DFT results

Y3LuB4 in Cm was studied in hybrid DFT (HSE06), where its density of states within about 0.2 eV of the Fermi level equals 0.479 states/eV per atom.
Within DFT (r2SCAN), W2TaMo3 in P4mm is found to have a density of states within about 0.2 eV of the Fermi level of 0.463 states/eV per atom, a Drude plasma energy (mean over directions) of 6.991 eV, a Drude plasma energy (in the basal plane) of 7.099 eV, a Drude plasma energy (along c) of 6.771 eV, a resistivity times mean free path, ρλ (mean over directions) of 8.827 10⁻¹⁶ Ω m² and a resistivity times mean free path, ρλ (in the basal plane) of 8.751 10⁻¹⁶ Ω m².
BaIr2Ru in R3m (on the lattice of BaIr2Ni) was studied in r2SCAN+rVV10, where its density of states within about 0.2 eV of the Fermi level equals 1.175 states/eV per atom and its mean Fermi velocity equals 2.557 10⁵ m/s.
Within HSE06+D3(BJ), P in P2/m (+1% axial strain in the [010] direction) is found to have a density of states within about 0.2 eV of the Fermi level of 0.005 states/eV per atom, an energy relative to the unstrained cell of 0.964 meV/atom and a uniaxial stress, positive in tension of 1.696 GPa.
MgPdCuGa in F-43m was studied in DFT (LDA), where its density of states within about 0.2 eV of the Fermi level equals 0.290 states/eV per atom and its mean Fermi velocity equals 11.05 10⁵ m/s.
HfRu2Sb2 in I4/mmm was studied in WC, where its density of states within about 0.2 eV of the Fermi level equals 0.486 states/eV per atom.
HfNbSe4 in P2/m was studied in DFT (r2SCAN), where its density of states within about 0.2 eV of the Fermi level equals 0.422 states/eV per atom.
Ta2Cu in I4/mcm was studied in HSE12, where its density of states within about 0.2 eV of the Fermi level equals 0.424 states/eV per atom.
Within hybrid DFT (HSE06), Sr2SnPbSi in Pm (+2.4% biaxial strain in the (010) plane, other dimensions held) is found to have a density of states within about 0.2 eV of the Fermi level of 0.341 states/eV per atom, an energy relative to the unstrained cell of 10.70 meV/atom and a mean in-plane stress, positive in tension of 2.109 GPa.
Within hybrid DFT (HSE06), KIn2 in Imma is found to have a density of states within about 0.2 eV of the Fermi level of 0.531 states/eV per atom, a shear modulus (Hill average) of 11.13 GPa, a Young's modulus (Hill average) of 28.77 GPa, a Poisson's ratio (Hill average) of 0.293, a longitudinal speed of sound in a polycrystal of 2.876 km/s and a transverse speed of sound in a polycrystal of 1.557 km/s.
BaNi2Ga2 in C2/m was studied in optB86b-vdW, where its density of states within about 0.2 eV of the Fermi level equals 0.727 states/eV per atom.
Within DFT (r2SCAN), SrMgCuZn in R3m is found to have a density of states within about 0.2 eV of the Fermi level of 0.488 states/eV per atom, a mean Fermi velocity of 6.611 10⁵ m/s, a Drude plasma energy (mean over directions) of 5.504 eV, a Drude plasma energy (in the basal plane) of 6.061 eV, a Drude plasma energy (along c) of 4.175 eV and a resistivity times mean free path, ρλ (mean over directions) of 13.37 10⁻¹⁶ Ω m².
NbPt2Al in P4/mmm was studied in DFT (r2SCAN), where its density of states within about 0.2 eV of the Fermi level equals 0.614 states/eV per atom, its mean Fermi velocity equals 4.354 10⁵ m/s, its Drude plasma energy (mean over directions) equals 5.761 eV, its Drude plasma energy (in the basal plane) equals 6.110 eV, its Drude plasma energy (along c) equals 4.989 eV and its resistivity times mean free path, ρλ (mean over directions) equals 9.422 10⁻¹⁶ Ω m².
PrNiSi2 in Amm2 was studied in DFT (r2SCAN) (remark: doubtful: the run may have ended in a false, metastable or unconverged electronic or spin state), where its density of states within about 0.2 eV of the Fermi level equals 1.199 states/eV per atom, its mean Fermi velocity equals 1.565 10⁵ m/s and its spin polarisation near the Fermi level equals 62.23 %.
In2SbSe in P4/mmm was studied in MS2, where its density of states within about 0.2 eV of the Fermi level equals 0.327 states/eV per atom.
MoCuAl4 in R-3m was studied in r2SCAN+rVV10, where its density of states within about 0.2 eV of the Fermi level equals 0.452 states/eV per atom.
CaAg2GaGe in I4mm (keeping the SrAg2GaGe lattice) was studied in hybrid DFT (HSE06), where its density of states within about 0.2 eV of the Fermi level equals 0.332 states/eV per atom.
Within vdW-DF2, PdAs2 in Pnnm is found to have a density of states within about 0.2 eV of the Fermi level of 0.445 states/eV per atom.
Lu2AsBi in R-3m was studied in DFT (r2SCAN), where its density of states within about 0.2 eV of the Fermi level equals 0.137 states/eV per atom.
Within DFT (LDA), NbMoB2 in Pmc21 is found to have a density of states within about 0.2 eV of the Fermi level of 0.412 states/eV per atom.
HfTiSi in I4/mmm was studied in r2SCAN+SOC, where its density of states within about 0.2 eV of the Fermi level equals 0.827 states/eV per atom.
Within DFT (PBEsol), rock-salt HgS in Fm-3m is found to have a density of states within about 0.2 eV of the Fermi level of 0.465 states/eV per atom and a mean Fermi velocity of 5.873 10⁵ m/s.
Within LDA+SOC, Heusler ZrPd2In is found to have a density of states within about 0.2 eV of the Fermi level of 0.690 states/eV per atom and a mean Fermi velocity of 3.923 10⁵ m/s.
Within hybrid DFT (HSE06), Ru3RhAl4 in Pmmm is found to have a density of states within about 0.2 eV of the Fermi level of 0.467 states/eV per atom.
Within DFT (LDA), CuAsTe in Pmn21 is found to have a density of states within about 0.2 eV of the Fermi level of 0.419 states/eV per atom.
MgTiAuCu in F-43m (keeping the MgTiAuAg lattice) was studied in TM, where its density of states within about 0.2 eV of the Fermi level equals 0.617 states/eV per atom and its mean Fermi velocity equals 3.608 10⁵ m/s.
Within SCAN, Ta4AlC2As in P-6m2 is found to have a density of states within about 0.2 eV of the Fermi level of 0.322 states/eV per atom.
Within HSE12s, Zr5In3 in Cmmm (on the lattice of Ti5In3) is found to have a density of states within about 0.2 eV of the Fermi level of 0.536 states/eV per atom.
Within DFT (PBEsol), VFeP in P63/mmc is found to have a density of states within about 0.2 eV of the Fermi level of 1.104 states/eV per atom.
Co2AlSi2 in P-3m1 (+3% biaxial strain in the (0001) plane) was studied in MS-PBEl, where its density of states within about 0.2 eV of the Fermi level equals 0.339 states/eV per atom, its energy relative to the unstrained cell equals 22.98 meV/atom and its mean in-plane stress, positive in tension equals 9.671 GPa.
Ti4IrZn in P4/mmm was studied in r2SCAN+SOC, where its density of states within about 0.2 eV of the Fermi level equals 0.577 states/eV per atom.
Within DFT (PBEsol), MnP-type NiSi ((001) plane strained biaxially by +4.5%) is found to have a density of states within about 0.2 eV of the Fermi level of 0.260 states/eV per atom, an energy relative to the unstrained cell of 40.64 meV/atom and a mean in-plane stress, positive in tension of 11.16 GPa.